DFT results

cristobalite-type BAsO4 by r2SCAN -> theoretical density 3.63 g/cm3, ΔE vs. competing phases -50 meV atom⁻¹, cohesive energy (E_coh) 5.18 eV atom⁻¹; vs measured: density = 3.64 g/cm³
HfMn [Fd-3m] by r2SCAN -> theoretical density 11.03 g/cm3, ΔE vs. competing phases 13 meV atom⁻¹, cohesive energy (E_coh) 4.93 eV atom⁻¹, DOS at E_F 0.72 per eV per atom
HfVF6 [Fm-3m] by r2SCAN+U -> theoretical density 4.22 g/cm3, ΔE vs. competing phases 0 meV atom⁻¹
La3YO6 [Ia-3] by r2SCAN -> theoretical density 5.70 g/cm3, ΔE vs. competing phases 23 meV atom⁻¹, cohesive energy (E_coh) 7.00 eV atom⁻¹